DFT results

- Pt (platinum): LDA (remark: doubtful) DOS within ~0.4 eV of EF 1.543 states/eV per atom